Calculated properties

Compound  Symmetry  System  Method  Remark  Result
Mo2V4Zr2Si3Ge  C2, No. 5  -  GGA-PBEsol  -  average DOS within approximately ±0.4 eV of the Fermi level 0.950 states/eV per atom
PtSrH4  Immm, No. 71  shear strain of +3.38% between the [001] and [100] directions  revTPSS  -  conduction-band effective mass 0.28 m0
Ni4AlPt3  Pmm2, No. 25  -  GGA-PBEsol  -  calculated energy band gap 0.00 eV
Zr2Hf2O  P4/mmm, No. 123  -  SevenNet-0 (machine-learned potential)  -  c44 56.91 GPa; νH 0.324; vL (polycrystal) 4.758 km s⁻¹; vt (polycrystal) 2.430 km s⁻¹; θD from the mean sound velocity 307.1 K
Zn4HgSSe4  R3m, No. 160  -  HSE  -  enthalpy of formation -0.74 eV per atom
Hg2Mg2SSe3  R3m, No. 160  [1-100] axis strained uniaxially by +1.5%  PET-OMAD-S (machine-learned potential)  -  strain energy 0.710 meV/atom; longitudinal stress in uniaxial tension (+) or compression (−) 0.589 GPa
AgCuPS4  I-4  -1.5% biaxial strain in the (001) plane  GGA-PBEsol  -  cell volume per atom 20.7 A^3/atom
NiTi  P-3  +1% uniaxial strain along [0001]  r²SCAN  -  average Poisson strain -0.378 %
C5H10N2O5  C2/c, No. 15  -  vdW-DF2  -  conduction-band effective mass 6.29 m0
AlZnV4C2  P-6m2, No. 187  [1-100] axis strained uniaxially by +3%  DFT-LDA  -  average DOS within approximately ±0.2 eV of the Fermi level 0.574 states/eV per atom
Cu8NiCoPt4  P2/m, No. 10  -  r²SCAN  -  net spin moment 0.16 μB per atom
LiLa2FeO6  R-3  +1.5% uniaxial strain along [0001]  GGA-PBEsol  not the ground state  conduction-band effective mass 1.10 m0
SnAl3Fe2  Fd-3m, No. 227  -  GGA-PBEsol  -  lowest zone-center optical phonon frequency (negative if imaginary) 83.43 cm^-1
ZnLaSbS  R-3m, No. 166  -  MACE-MPA-0 (machine-learned potential)  -  bulk modulus B0 52 GPa
Al4In3AsP6  R3m, No. 160  -  GGA-PBEsol  -  cell volume per atom 22.8 A^3/atom
Zn5Te2SSe2  P1, No. 1  P1-ordered, unlike-pair fraction 39%  PET-OMAD-S (machine-learned potential)  -  enthalpy of formation -0.57 eV per atom
Cu2LaAsP  Cmmm, No. 65  -  AM05  -  average DOS within approximately ±0.4 eV of the Fermi level 0.362 states/eV per atom
H2Ca2O3  P-3m1, No. 164  -  ωB97X  -  calculated smallest valence-to-conduction band gap at the same k-point 10.41 eV; optical transition energy (median) 16.96 eV
HgFeLa2O6  R3, No. 146  R3-ordered, unlike-pair fraction 43%  r²SCAN  -  calculated energy band gap 0.00 eV
RuBaGeO6  P312, No. 149  -  r²SCAN  -  net spin moment 0.22 μB per atom
Si3GeSn2  P3m1, No. 156  -1% (0001) biaxial strain  GGA-PBEsol  -  average DOS within approximately ±0.4 eV of the Fermi level 0.181 states/eV per atom; strain energy 2.446 meV/atom; average in-plane stress (tensile positive) -1.465 GPa
Sc3ZrN4  Pm-3m, No. 221  -  LDA (VWN)  -  average DOS within approximately ±0.2 eV of the Fermi level 0.146 states/eV per atom
NbTiN  P4/nmm, No. 129  -  DFT-LDA  -  average DOS within approximately ±0.2 eV of the Fermi level 0.540 states/eV per atom
Ga3Ag4InSr2  P-4m2, No. 115  -  GGA-PBEsol  -  cell volume per atom 22.0 A^3/atom